Task: estimate the r2SCAN+rVV10 result for MoF6 adsorbed on a full inhibitor layer of acetylacetone (enol) (bound by Hacac → C5H7O2* + ½ H2; 3.3 per nm²) on Mo (110), bare (in-plane cell area 1.54 nm²) (remark: the adsorbed precursor is ionized, so this holds only at about one per cell).
Answer: shortest distance from the molecule's F to an inhibitor's H 2.06 Å, height of the precursor's Mo above the undisturbed layer's top heavy atom 2.1 Å and net Bader charge of the adsorbed molecule -0.85 e